DFT results

r²SCAN-D4/SMD//B3LYP-D4 gives the aqueous cleavage of the Si-Si bond of Si(SiH3)(OH)2-SiH3 (a cluster model of silicon) by HF (no further explicit waters, etchant at 1 mol/L, direct path with no adduct) (remark: this method missed its lab check) a Gibbs energy of the reactant complex relative to the separated reactants (25 °C) of 1.4 kJ/mol, a Gibbs energy of the transition state relative to the separated reactants (Si-F forms, Si-Si breaks and H transfer, 25 °C) of 132.9 kJ/mol and a Gibbs energy of the product complex relative to the separated reactants (25 °C) of -134.6 kJ/mol. r²SCAN+rVV10 gives a Si atom (bonded to 2 N and 2 C) of intact adsorbed SiMe2(NMe2)2 on bare monoclinic-phase HfO2 (001) substrate (surface coverage 0.95 nm⁻²) (remark: the surface is metastable, as it has a lower form; a bond of the surface opens) a shortest bond length Si-N of 1.71 Å, a longest bond length Si-N of 1.84 Å, a shortest bond length Si-C of 1.86 Å, a longest bond length Si-C of 1.87 Å and a height above the adsorbate-free surface's top heavy atom of 2.8 Å. RPBE on rescaled PBEsol geometries predicts that an unsupported (111) film with a thickness of 4 nm, made of cubic Co (cobalt metal) in Fm-3m, no. 225 (20-layer slab) (remark: not checked against measurements) has an excess energy over the bulk crystal (0 K) of 0.063 eV/atom and an excess energy per nominal surface area (0 K) of 1.84 J/m². r²SCAN+rVV10//rev-vdW-DF2 predicts that SiH2Cl2 adsorbed on Ru/Si-terminated CsCl-type RuSi(110) precovered with 2.1 tmm per nm² (0.97 nm² cell, tmm: trimethylenemethane) (remark: the same calculation in rev-vdW-DF2 missed its lab check on clean surfaces; the surface itself rearranges; the layer rearranges into a higher form than its reference, and a lower one may exist; an adsorbed state may be short-lived; it may split as it lands) has an adsorption energy (negative if bound) of -1.43 eV and a change in adsorption energy from the clean surface (positive if weaker) of 0.47 eV.